At the r2SCAN level, HfCoIrAl (F-43m, #216) (remark: metallic, and in good metals electrons carry most of the heat) shows a Pugh's ratio B/G of 2.11, a speed of sound (longitudinal) of 5.03 km s⁻¹, a sound velocity vT (shear mode) of 2.71 km s⁻¹, a mean sound velocity vm of 3.03 km s⁻¹, a Debye temperature of 367 K and a κL,min of 0.96 W/(m K). At the r2SCAN level, NdRu4B4 (I41/acd) shows a Bader partial charge averaged over Nd sites of 1.63 e, a Bader partial charge averaged over Ru sites of -0.15 e and a Bader partial charge averaged over B sites of -0.25 e.